trigonal CsLiGeF$_6$ (space group P312) by PET-MAD-S 1.6 (machine-learned potential) → elastic tensor component C$_{44}$ 14.21 GPa, Poisson's ratio (Voigt–Reuss–Hill average) 0.302, v$_L$ (polycrystal) 3.611 km/s, transverse wave speed c$_T$ in a polycrystalline solid 1.925 km/s, Debye temperature Θ$_D$ from the average sound velocity 250.8 K
rhombohedral ordered GeS$_{0.25}$Te$_{0.75}$ (space group R$\bar{3}$m) by PET-OMAD-S (machine-learned potential) → elastic tensor component C$_{44}$ 53.47 GPa, Poisson's ratio (Voigt–Reuss–Hill average) 0.266, v$_L$ (polycrystal) 3.973 km/s, transverse wave speed c$_T$ in a polycrystalline solid 2.244 km/s, Debye temperature Θ$_D$ from the average sound velocity 257.9 K
hexagonal HfZr$_5$N$_6$ (space group P$\bar{6}$m2) by PET-MAD-S 1.6 (machine-learned potential) → elastic tensor component C$_{44}$ 143.2 GPa, Poisson's ratio (Voigt–Reuss–Hill average) 0.213, v$_L$ (polycrystal) 7.450 km/s, transverse wave speed c$_T$ in a polycrystalline solid 4.497 km/s, Debye temperature Θ$_D$ from the average sound velocity 647.7 K
cubic Ag$_3$NbS$_4$ (space group P$\bar{4}$3m) by PBEsol → elastic tensor component C$_{44}$ 9.44 GPa, Poisson's ratio (Voigt–Reuss–Hill average) 0.288, v$_L$ (polycrystal) 3.378 km/s, transverse wave speed c$_T$ in a polycrystalline solid 1.843 km/s, Debye temperature Θ$_D$ from the average sound velocity 206.2 K